First-principles data

With r²SCAN+rVV10, we obtain for LaGaOSe2 (space group Pca21) an average volume per atom of 21.6 Å3/atom.